Computed values

[DFT (r2SCAN)] antipolar orthorhombic (Pbca) ZrO2 with Sc on 6.25% of the cation sites and Nb on 6.25% of the cation sites, stress-free, one quasi-random Zr28Sc2Nb2O64 cell (remark: not checked against measurements): smallest pseudocubic lattice constant = 5.028 Å, intermediate pseudo-cubic cell parameter = 5.085 Å, largest pseudocubic lattice parameter = 5.255 Å
[DFT (r2SCAN)] gallium-doped wurtzite Al₀.₆₇Sc₀.₃₃N (8.33% of cation sites), no applied stress, one quasirandom Al₂₈Sc₁₆Ga₄N₄₈ supercell, single-domain homogeneous reversal by way of the h-BN-type structure (remark: not checked against measurements): barrier height for polarization switching = 107.6 meV per formula unit, energy of the polarization-reversed state with respect to the starting state, for a fixed dopant arrangement = 2.0 meV per formula unit